{"compound": "C10H15CaNO9P2", "space_group": "P-1", "method": "r²SCAN+rVV10", "principal component of the electric field gradient at the calcium site [×10²¹ V/m²]": 1.42, "calcium electric field gradient (EFG) asymmetry parameter": 0.86, "Ca quadrupolar coupling constant C_Q (absolute value) [MHz]": 1.40, "position of the highest-frequency peak in the calcium NQR spectrum [MHz]": 0.276, "principal component of the electric field gradient at the nitrogen site [×10²¹ V/m²]": -1.75, "nitrogen electric field gradient (EFG) asymmetry parameter": 0.05}
{"compound": "Lu2O5Ti", "space_group": "#15", "method": "DFT-r2SCAN", "principal component of the electric field gradient at the lutetium site [×10²¹ V/m²]": -13.7, "lutetium electric field gradient (EFG) asymmetry parameter": 0.96, "Lu quadrupolar coupling constant C_Q (absolute value) [MHz]": 1155, "position of the highest-frequency peak in the lutetium NQR spectrum [MHz]": 223, "principal component of the electric field gradient at the titanium site [×10²¹ V/m²]": 5.00, "titanium electric field gradient (EFG) asymmetry parameter": 0.33}
{"compound": "CeRb3Sc2Te6", "space_group": "#12", "method": "r²SCAN+rVV10", "principal component of the electric field gradient at the scandium site [×10²¹ V/m²]": 0.09, "scandium electric field gradient (EFG) asymmetry parameter": 0.03, "Sc quadrupolar coupling constant C_Q (absolute value) [MHz]": 0.481, "position of the highest-frequency peak in the scandium NQR spectrum [MHz]": 0.103}
{"compound": "SnTbZn", "space_group": "#194", "method": "DFT-r2SCAN", "principal component of the electric field gradient at the zinc site [×10²¹ V/m²]": 1.37, "zinc electric field gradient (EFG) asymmetry parameter": 0.00, "Zn quadrupolar coupling constant C_Q (absolute value) [MHz]": 4.03, "position of the highest-frequency peak in the zinc NQR spectrum [MHz]": 1.21, "principal component of the electric field gradient at the tin site [×10²¹ V/m²]": -4.38, "tin electric field gradient (EFG) asymmetry parameter": 0.00}